formula, space group, experiment, theory, remark, formation energy [eV per atom]
Ti2N2O, Cmc21, -, RPBE, doubtful: it includes the strain energy of another functional's geometry, -1.75
WTaGeSi3, Cm, -, DFT-r2SCAN, -, -0.25
PbSiGe₂, P-4m2, -, SCAN, doubtful: it includes the strain energy of another functional's geometry, 0.18
Nb₂CO, R-3m, -, SevenNet-l3i5 (machine-learned potential), -, -1.03
LaSi2TaO8, I-4, -, MACE-MPA-0 (machine-learned potential), -, -3.00
Ce2SnPbO6, R3, -, DFT-PBEsol, -, -2.41
Cu₂S, Fm-3m, Cu2S (phase not stated): formation enthalpy -80 kJ/mol (298 K), AM05, -, 0.00
ordered Ba₀.₅Ca₀.₅Cd₂Sb₂, P2/m, -, revPBE, doubtful: it includes the strain energy of another functional's geometry, -0.51
Cd4HfSnO8, P2/m, -, DFT-PBE, -, -1.70
lithium niobate-type TiFeO₃, -, TiFeO3 (R-3): formation enthalpy -295.55 kcal/mol (298 K), DFT-PBE, -, -2.19
Al₂Pd₃, Fmmm, -, DFT-r2SCAN, -, -0.86
Ga₆BAs₃Sb₄, R3m, -, PET-OMat-S (machine-learned potential), -, -0.08